DFT results

Calculations on gaseous Co(SiH3)(CO)3⁻ (doublet, anion of: tricarbonyl(silyl)cobalt) with ωB97X-D3(BJ) yield a Co partial atomic charge (Hirshfeld) of -0.17 e, a silyl group charge (Hirshfeld) of -0.27 e, a Hirshfeld group charge per coordinated carbonyl of -0.18 e, a spin population (Hirshfeld) of the cobalt atom of 0.75, a Hirshfeld-partitioned spin population of the silyl substituent of 0.02 and a ρ$_{spin}$ per CO ligand (Hirshfeld) of 0.08. Calculations on gaseous CoBr(CO)3⁻ (doublet, anion of: bromotricarbonylcobalt) with ωB97X-D3(BJ) yield a Co partial atomic charge (Hirshfeld) of -0.11 e, a Br partial atomic charge (Hirshfeld) of -0.47 e, a Hirshfeld q$_{min}$(CO ligand) of -0.16 e, a highest q$_{Hirshfeld}$ among the carbonyl ligands of -0.10 e, a spin population (Hirshfeld) of the cobalt atom of 1.07 and a spin population (Hirshfeld) of the bromine atom of 0.06. Calculations on gaseous CoCl(NH2)⁻ (triplet, anion of: amidochlorocobalt) with ωB97X-D3(BJ) yield a Co partial atomic charge (Hirshfeld) of -0.12 e, a Cl partial atomic charge (Hirshfeld) of -0.48 e, a net charge on the amido ligand from Hirshfeld population analysis of -0.40 e, a spin population (Hirshfeld) of the cobalt atom of 1.93, a spin population (Hirshfeld) of the chlorine atom of 0.03 and a Hirshfeld spin density on the amido ligand of 0.04. With ωB97X-D3(BJ), we obtain for gaseous Co(SiH3) (name: (silyl)cobalt) a Co partial atomic charge (Hirshfeld) of 0.14 e, a silyl group charge (Hirshfeld) of -0.14 e, a spin population (Hirshfeld) of the cobalt atom of 2.00 and a Hirshfeld-partitioned spin population of the silyl substituent of 0.00. Calculations on gaseous Co(SiCl3) (name: (trichlorosilyl)cobalt) with ωB97X-D3(BJ) yield a Co partial atomic charge (Hirshfeld) of 0.27 e, a Hirshfeld charge on the trichlorosilyl ligand of -0.27 e, a spin population (Hirshfeld) of the cobalt atom of 2.03 and a Hirshfeld spin population on the trichlorosilyl ligand of -0.03. Calculations on gaseous CoO(OH)2⁺ (triplet, rearranged, cation of: dihydroxooxocobalt) with ωB97X-D3(BJ) yield a Co partial atomic charge (Hirshfeld) of 0.75 e and a spin population (Hirshfeld) of the cobalt atom of 2.66. Calculations on gaseous CoMe2 (name: dimethylcobalt) with ωB97X-D3(BJ) yield a Co partial atomic charge (Hirshfeld) of 0.48 e, a Hirshfeld charge per methyl ligand of -0.24 e, a spin population (Hirshfeld) of the cobalt atom of 2.82 and a Hirshfeld fragment spin population per methyl ligand of 0.09. Calculations on gaseous CoBr(CO)2 (name: bromodicarbonylcobalt) with ωB97X-D3(BJ) yield a Co partial atomic charge (Hirshfeld) of 0.17 e, a Br partial atomic charge (Hirshfeld) of -0.32 e, a Hirshfeld group charge per coordinated carbonyl of 0.07 e, a spin population (Hirshfeld) of the cobalt atom of 1.95, a spin population (Hirshfeld) of the bromine atom of 0.09 and a ρ$_{spin}$ per CO ligand (Hirshfeld) of -0.02. Calculations on gaseous CoF2⁻ (triplet, anion of: cobalt difluoride) with ωB97X-D3(BJ) yield a Co partial atomic charge (Hirshfeld) of -0.13 e, a Hirshfeld charge per F atom of -0.44 e, a spin population (Hirshfeld) of the cobalt atom of 1.91 and a Hirshfeld spin population on each F atom of 0.05. Calculations on gaseous CoH⁺ (quartet, cation of: cobalt monohydride) with ωB97X-D3(BJ) yield a Co partial atomic charge (Hirshfeld) of 0.99 e, a H partial atomic charge (Hirshfeld) of 0.01 e, a spin population (Hirshfeld) of the cobalt atom of 2.89 and a spin population (Hirshfeld) of the hydrogen atom of 0.11. Calculations on gaseous Co(CO)3(NO) (name: tricarbonyl(nitrosyl)cobalt) with ωB97X-D3(BJ) yield a Co partial atomic charge (Hirshfeld) of 0.01 e, a Hirshfeld group charge per coordinated carbonyl of 0.03 e and a Hirshfeld charge on the nitrosyl ligand of -0.09 e. With ωB97X-D3(BJ), we obtain for gaseous CoOCl2⁺ (quintet, rearranged, cation of: dichlorooxocobalt) a Co partial atomic charge (Hirshfeld) of 0.66 e, an O partial atomic charge (Hirshfeld) of -0.12 e, a minimum Hirshfeld charge on a single Cl atom of 0.22 e, a max. Hirshfeld charge on one Cl atom of 0.24 e, a spin population (Hirshfeld) of the cobalt atom of 2.73 and a spin population (Hirshfeld) of the oxygen atom of 1.22.